Computed values

With r2SCAN on HSE06 geometries, we obtain for a Zr$_\text{Al}$ center in wurtzite aluminum nitride (P6$_{3}$mc, #186) (charge -1, spin 1, about C3v symmetry, nucleus: N with 4 Al at 1.92 to 1.93 Å and 1 Zr at 2.66 Å, 2.66 Å from the atom with the most spin) a ¹⁴N quadrupole coupling constant e²qQ/h of 0.81 MHz and a N↑ − N↓ in the atom's Voronoi cell of 0.071 electrons.